Relaxed structures from a DFT study of CH2NH adsorbed on Al/Cu-terminated θ-CuAl2(101)

They can include metastable forms and reference structures, such as a clean host or a free molecule. Learned potentials proposed many of the starting structures, and made any amorphous part.

A slab (Al48CCu24H3N), relaxed in rev-vdW-DF2 with the first 30 atoms held:
77
Lattice="12.0884 0 0 -3.0221 11.6434 0 0 0 22.5" pbc="T T F"
Al 3.979 2.763 6
Al 10.023 2.763 6
Al 0.957 6.644 6
Al 7.001 6.644 6
Al -2.065 10.525 6
Al 3.979 10.525 6
Cu 0 1.254 6.348
Cu 6.044 1.254 6.348
Cu 3.022 5.135 6.348
Cu 9.066 5.135 6.348
Cu 0 9.016 6.348
Cu 6.044 9.016 6.348
Al 0.957 3.626 6.696
Al 7.001 3.626 6.696
Al 3.979 7.507 6.696
Al 10.023 7.507 6.696
Al 0.957 11.388 6.696
Al 7.001 11.388 6.696
Al 2.065 1.235 7.896
Al 8.11 1.235 7.896
Al -0.957 5.116 7.896
Al 5.088 5.116 7.896
Al 2.065 8.997 7.896
Al 8.11 8.997 7.896
Cu 3.022 3.607 8.244
Cu 9.066 3.607 8.244
Cu 0 7.488 8.244
Cu 6.044 7.488 8.244
Cu 3.022 11.369 8.244
Cu 9.066 11.369 8.244
Al 5.067 2.076 8.581
Al 11.12 2.091 8.587
Al 2.04 5.97 8.585
Al 8.113 5.978 8.585
Al -0.988 9.834 8.608
Al 5.075 9.841 8.62
Al 6.99 3.577 9.727
Al 0.965 11.329 9.738
Al 7.005 11.351 9.727
Al 0.983 3.559 9.752
Al 3.983 7.437 9.759
Al 10.051 7.445 9.804
Cu 3.005 2.039 10.131
Cu 9.031 2.052 10.108
Cu 6.039 5.94 10.139
Cu 2.998 9.799 10.149
Cu -0.008 5.918 10.155
Cu 9.062 9.794 10.207
Al 10.068 4.321 10.446
Al 0.985 0.437 10.533
Al 6.973 0.524 10.487
Al 3.978 4.39 10.491
Al 0.846 8.298 10.599
Al 7.057 8.271 10.566
Al 5.045 2.03 11.649
Al 8.079 5.785 11.595
Al 2.024 5.895 11.619
Al 11.053 1.98 11.661
Al 5.086 9.818 11.679
Al -1.022 9.844 11.898
Cu 3.099 0.465 12.024
Cu 8.993 0.497 11.995
Cu 0.071 4.228 12.011
Cu 6.037 4.323 12.017
Cu 3.052 8.208 12.024
Cu 9.124 8.001 12.094
Al 7.719 2.593 12.32
Al 4.673 6.401 12.341
Al 1.716 10.337 12.328
Al 7.914 10.774 12.286
Al 1.692 2.476 12.357
Al -1.415 6.119 12.384
N -2.065 9.292 13.399
C 8.976 10.219 13.896
H -1.563 8.831 14.166
H -2.682 11.104 14.403
H 8.309 9.713 14.616

A slab (Al48CCu24H3N), relaxed in rev-vdW-DF2 with the first 30 atoms held:
77
Lattice="12.0884 0 0 -3.0221 11.6434 0 0 0 22.5" pbc="T T F"
Al 3.979 2.763 6
Al 10.023 2.763 6
Al 0.957 6.644 6
Al 7.001 6.644 6
Al -2.065 10.525 6
Al 3.979 10.525 6
Cu 0 1.254 6.348
Cu 6.044 1.254 6.348
Cu 3.022 5.135 6.348
Cu 9.066 5.135 6.348
Cu 0 9.016 6.348
Cu 6.044 9.016 6.348
Al 0.957 3.626 6.696
Al 7.001 3.626 6.696
Al 3.979 7.507 6.696
Al 10.023 7.507 6.696
Al 0.957 11.388 6.696
Al 7.001 11.388 6.696
Al 2.065 1.235 7.896
Al 8.11 1.235 7.896
Al -0.957 5.116 7.896
Al 5.088 5.116 7.896
Al 2.065 8.997 7.896
Al 8.11 8.997 7.896
Cu 3.022 3.607 8.244
Cu 9.066 3.607 8.244
Cu 0 7.488 8.244
Cu 6.044 7.488 8.244
Cu 3.022 11.369 8.244
Cu 9.066 11.369 8.244
Al 5.072 2.078 8.616
Al 11.092 2.069 8.605
Al 2.045 5.961 8.58
Al 8.108 5.975 8.588
Al -0.987 9.842 8.591
Al 5.09 9.855 8.586
Al 0.959 3.567 9.739
Al 7.019 3.59 9.721
Al 3.981 7.447 9.735
Al 10.038 7.452 9.755
Al 0.954 11.32 9.756
Al 7.004 11.349 9.841
Cu 2.983 2.036 10.148
Cu -0.015 5.931 10.128
Cu 6.035 5.921 10.129
Cu 2.997 9.802 10.133
Cu 9.072 2.035 10.22
Cu 9.043 9.817 10.154
Al 6.99 0.507 10.476
Al 3.99 4.385 10.49
Al 7.059 8.21 10.465
Al 0.942 8.269 10.497
Al 0.809 0.557 10.619
Al 10.061 4.308 10.55
Al 2.048 5.903 11.625
Al 5.034 9.623 11.589
Al -1.015 9.774 11.628
Al 5.042 2.027 11.688
Al 8.061 5.832 11.676
Cu 3.03 0.436 12.023
Al 11.036 2.098 12.017
Cu 6.024 4.342 12.022
Cu 0.105 4.372 12.012
Cu 9.104 8.147 12.025
Cu 3.009 8.19 12.023
Cu 8.926 0.239 12.104
Al 1.712 2.575 12.333
Al 7.755 2.694 12.287
Al -1.346 6.379 12.336
Al 4.705 6.452 12.329
Al 1.64 10.278 12.339
Al 7.657 10.149 12.363
N 8.665 1.669 13.574
C 10.092 2.023 13.827
H 10.192 2.997 14.342
H 8.165 1.386 14.424
H 10.565 1.256 14.464

A slab (Al48CCu24H3N), relaxed in rev-vdW-DF2 with the first 30 atoms held:
77
Lattice="12.0884 0 0 -3.0221 11.6434 0 0 0 22.5" pbc="T T F"
Al 3.979 2.763 6
Al 10.023 2.763 6
Al 0.957 6.644 6
Al 7.001 6.644 6
Al -2.065 10.525 6
Al 3.979 10.525 6
Cu 0 1.254 6.348
Cu 6.044 1.254 6.348
Cu 3.022 5.135 6.348
Cu 9.066 5.135 6.348
Cu 0 9.016 6.348
Cu 6.044 9.016 6.348
Al 0.957 3.626 6.696
Al 7.001 3.626 6.696
Al 3.979 7.507 6.696
Al 10.023 7.507 6.696
Al 0.957 11.388 6.696
Al 7.001 11.388 6.696
Al 2.065 1.235 7.896
Al 8.11 1.235 7.896
Al -0.957 5.116 7.896
Al 5.088 5.116 7.896
Al 2.065 8.997 7.896
Al 8.11 8.997 7.896
Cu 3.022 3.607 8.244
Cu 9.066 3.607 8.244
Cu 0 7.488 8.244
Cu 6.044 7.488 8.244
Cu 3.022 11.369 8.244
Cu 9.066 11.369 8.244
Al 5.064 2.08 8.589
Al 11.099 2.073 8.57
Al 2.026 5.956 8.588
Al 8.134 5.988 8.629
Al -0.981 9.837 8.595
Al 5.046 9.838 8.577
Al 0.974 3.532 9.706
Al 3.977 7.436 9.745
Al 0.965 11.33 9.736
Al 6.984 11.341 9.707
Al 7.001 3.574 9.753
Al 10.057 7.497 9.839
Cu 3.002 2.021 10.138
Cu 9.03 2.039 10.139
Cu 6.026 5.926 10.139
Cu 2.989 9.79 10.13
Cu -0.021 5.915 10.158
Cu 9.06 9.81 10.174
Al 6.954 0.514 10.496
Al 10.049 4.311 10.492
Al 3.982 4.365 10.489
Al 0.871 8.291 10.543
Al 6.969 8.282 10.507
Al 0.991 0.415 10.555
Al 11.08 1.912 11.63
Al 2.013 5.847 11.617
Al 8.042 5.87 11.648
Al 4.998 9.788 11.646
Al 5.019 2.011 11.672
Cu 0.046 4.194 11.942
Al -1.006 9.753 11.878
Cu 3.067 0.414 12.037
Cu 8.992 0.46 12.022
Cu 6.039 4.313 12.026
Cu 3.018 8.171 12.011
Cu 8.867 8.209 12.1
Al 1.682 2.47 12.339
Al 7.681 2.548 12.342
Al -1.357 6.273 12.266
Al 4.658 6.385 12.334
Al 1.726 10.323 12.301
Al 7.646 10.412 12.261
N -1.713 8.769 13.369
C -1.041 7.514 13.817
H 0.029 7.661 14.054
H -2.032 9.332 14.165
H -1.538 7.118 14.719
